Computed values

HSE12s predicts that Al2 Mo1 Pt3 (P4/mmm) has a D(E) averaged from about 0.2 eV below to about 0.2 eV above EF of 0.385 states/eV per atom.

GGA-PBEsol gives C1 N1 Ta1 Zr1 (Pmm2) a D(E) averaged from about 0.2 eV below to about 0.2 eV above EF of 0.244 states/eV per atom, a Voigt–Reuss–Hill shear modulus of 165.8 GPa, a Hill Young's modulus EH of 419.3 GPa, a Hill-averaged Poisson ratio of 0.264, an aggregate compressional wave velocity VP of 6.890 km/s and an isotropic aggregate VS of 3.900 km/s.

HSEsol+SOC gives Ba1 Cu1 Sn1 (P63/mmc) a D(E) averaged from about 0.2 eV below to about 0.2 eV above EF of 0.554 states/eV per atom.

optPBE-vdW predicts that Ba1 Ge2 Ir1 Pt1 (I-4m2) has a D(E) averaged from about 0.2 eV below to about 0.2 eV above EF of 0.442 states/eV per atom.

revTPSS gives C4 Nb1 V4 (I4/m) a D(E) averaged from about 0.2 eV below to about 0.2 eV above EF of 0.672 states/eV per atom.

HSE06+D3(BJ) gives Li1 S8 (C2/m) a D(E) averaged from about 0.2 eV below to about 0.2 eV above EF of 0.213 states/eV per atom.

rev-vdW-DF2 gives As1 Te1 Y1 (P4/nmm) (pressure: 3 GPa) a D(E) averaged from about 0.2 eV below to about 0.2 eV above EF of 0.345 states/eV per atom.

r²SCAN predicts that SrIrCoSi2 (I-4m2) has a D(E) averaged from about 0.2 eV below to about 0.2 eV above EF of 0.285 states/eV per atom, a polarization-averaged intraband plasma energy of 3.890 eV, a Drude plasma frequency for light polarized in the basal plane of 3.426 eV, an intraband plasma frequency ωp (E ∥ c) of 4.682 eV, a direction-averaged ρλ of 20.38 10⁻¹⁶ Ω m² and an in-plane ρ0 × λ (⊥ c) of 23.71 10⁻¹⁶ Ω m².